| formula | symmetry | theory | remark | formation enthalpy [eV per atom] |
|---|---|---|---|---|
| cubic PtLi2Cl6 | Fm-3m | DFT (LDA) | - | -1.12 |
| trigonal Zn5CaSe2Te4 | P3m1 | hybrid DFT (HSE06) | - | -0.78 |
| tetragonal GaTl2Zr | I4/mmm | DFT (r2SCAN) | - | -0.07 |
| hexagonal PtLa2Sb2 | P63/mmc | MS0 | doubtful: it includes the strain energy of another functional's geometry | -1.30 |
| monoclinic Zn2SrBa3O6 | C2 | DFT (r2SCAN) | - | -2.39 |
| cubic FeCaSrBeO6 | F-43m | hybrid DFT (HSE06) | doubtful: it includes the strain energy of another functional's geometry | -1.17 |
| tetragonal Cu2Sc2GeSiSb2 | P-4m2 | hybrid DFT (HSE06) | - | -0.47 |
| orthorhombic NbCsRb2O4 | Ama2 | DFT (LDA) | doubtful: it includes the strain energy of another functional's geometry | -2.47 |
| rhombohedral ScMgS2 | R-3m | DFT (PBEsol) | - | -1.68 |
| tetragonal Al3AgNiCo | I4/mmm | DFT (r2SCAN) | - | -0.39 |
| BeCu2PbS4 | I-42m | mBEEF | doubtful: it includes the strain energy of another functional's geometry | -0.46 |
| tetragonal Bi2Ca2RbCs | P4mm | DFT (PBEsol) | - | -0.74 |